Compound & Space group & System & Theory & Remark & Net spin on the atom (in its Voronoi cell) [electrons] \\
\hline
ordered Hf$_{0.5}$Zr$_{0.5}$O$_2$ & Pc, no. 7 & La$_{\mathrm{Zr}}$-Si$_{\mathrm{Hf}}$ associate, polar orthorhombic phase, Hf and Zr in alternate (001) planes, charge 0, spin 1/2, about C1 symmetry, nucleus: Si with 4 O at 1.66 to 1.70 Å, part of the defect, 2.81 Å from the atom with the most spin & PBEsol on HSE06 geometries & a lower, rearranged state exists & -0.001 \\
MgO & - & Sc$_{\mathrm{Mg}}$-Ti$_{\mathrm{Mg}}$ associate, charge 0, spin 3/2, about C2v symmetry, nucleus: Sc with 6 O at 2.12 to 2.22 Å, part of the defect, 2.71 Å from the atom with the most spin & r²SCAN on HSE06 geometries & - & 0.491 \\